1. KScBi2O6 (space group R3): SevenNet-0 (machine-learned potential) formation enthalpy -1.77 eV per atom